4H-silicon carbide, vacancy–B complex (VSi–BSi), on the hexagonal site of Si and the hexagonal site of Si, net spin 3 μB at charge -2 and 2 μB at charge -3, in a metastable form at charge -3
functional: DD-r2SCAN
remark: the spin is unsure; the pair isn't bound at some charges; such values missed their lab check
FWHM at 0 K of the luminescence from hole capture by a centre of charge -3: 0.39 eV